According to harmonic transition-state theory on rev-vdW-DF2, MoO2Cl2(a) → MoO2Cl(a) + Cl(a) on the Mo(110) surface with a preadsorbed chlorine density of 8.0 atoms/nm² (1.12 nm² surface supercell) (remark: this method missed its lab check on clean surfaces' barriers; the layer rearranges into a higher form than its reference, and a lower one may exist; may be too fast, as any rise to the separated fragments isn't counted) has a log10 of the forward rate constant in s⁻¹ (200 °C) of 7.7, a log10 of the forward rate constant in s⁻¹ (300 °C) of 8.6, a log10 of the forward rate constant in s⁻¹ (400 °C) of 9.2 and a log10 of the reaction probability per collision from the gas (300 °C, if the layer doesn't block it) of 0.0.

According to harmonic transition-state theory on rev-vdW-DF2, CH2CH2CHC(a) → CHCH2CHC(a) + H(a) on the Ru(0001) facet (remark: this method missed its lab check on barriers) has a log10 of the forward rate constant in s⁻¹ (200 °C) of 10.1, a log10 of the forward rate constant in s⁻¹ (300 °C) of 10.6, a log10 of the forward rate constant in s⁻¹ (400 °C) of 11.0 and a log10 of the backward rate constant in s⁻¹ (300 °C, per site at unit coverages) of 6.5.

According to harmonic transition-state theory on rev-vdW-DF2, AlHCl(a) → AlH(a) + Cl(a) on the Rh(111) facet (remark: this method missed its lab check on barriers; a bond is so stretched that an adsorbate may be little more than its pieces; the barrier may be far too high, as the path may not begin at the reactant's lowest pose) has a log10 of the forward rate constant in s⁻¹ (200 °C) of 2.2, a log10 of the forward rate constant in s⁻¹ (300 °C) of 3.9 and a log10 of the forward rate constant in s⁻¹ (400 °C) of 5.2.